KNaMnO2 (potassium sodium manganese oxide) (Cccm); r²SCAN+U; rms vibrational amplitude of K in the a direction at 298 K: 0.127 Å; K rms displacement from equilibrium along b, ⟨u_b²⟩^(1/2), at 298 K: 0.181 Å; u_rms of K along c at 298 K: 0.158 Å; rms vibrational amplitude of Na in the a direction at 298 K: 0.121 Å; Na rms displacement from equilibrium along b, ⟨u_b²⟩^(1/2), at 298 K: 0.123 Å; u_rms of Na along c at 298 K: 0.125 Å
MnFe3Te4 (manganese iron telluride) (Cm); r²SCAN; rms vibrational amplitude of Mn in the a direction at 298 K: 0.112 Å; Mn rms displacement from equilibrium along b, ⟨u_b²⟩^(1/2), at 298 K: 0.116 Å; u_rms of Mn along c at 298 K: 0.115 Å; rms vibrational amplitude of Fe in the a direction at 298 K: 0.131 Å; Fe rms displacement from equilibrium along b, ⟨u_b²⟩^(1/2), at 298 K: 0.129 Å; u_rms of Fe along c at 298 K: 0.126 Å
Sr3Al2TiO9 (P-3m1); r²SCAN; u_rms of O along c at 298 K: 0.077 Å; rms thermal displacement of O atoms normal to the c axis at 298 K: 0.077 Å
Ca2Hf3S8 (calcium hafnium sulfide) (C2/m); r²SCAN; rms vibrational amplitude of S in the a direction at 298 K: 0.098 Å; S rms displacement from equilibrium along b, ⟨u_b²⟩^(1/2), at 298 K: 0.098 Å; u_rms of S along c at 298 K: 0.103 Å